Calculated properties

| compound | symmetry | case | method | calculated band gap Eg [eV] |
|---|---|---|---|---|
| V5Si | Cmmm | - | HSE12s | 0.00 |
| Cd2SrN2 | P-3m1 | lattice fixed to that of SrCa2N2 | r2SCAN+rVV10 | 0.00 |
| HgPbNa2Cl6 | R3 | - | hybrid DFT (HSE06) | 3.36 |
| PtTiZr | P4/nmm | - | HSE03 | 0.00 |
| Li4Rb2PSb | Pmm2 | - | hybrid DFT (HSE06) | 1.18 |
| AuKRbAs | P21/m | -0.75% (010) biaxial strain | hybrid DFT (HSE06) | 1.60 |
| Ag3NaRb2Cs2S4 | Fmm2 | - | HSEsol | 1.96 |
| PbNa2OTe | P4/mmm | - | GW (G0W0@r2SCAN) | 0.39 |